Calculations on the Mn-Rh-Zn compound MnRh4Zn3 [Pmmm] with DFT (PBEsol) yield a spin-resolved e-ph coupling parameter λ (minority spin) of 0.18 and a λtr (minority spin) of 0.19.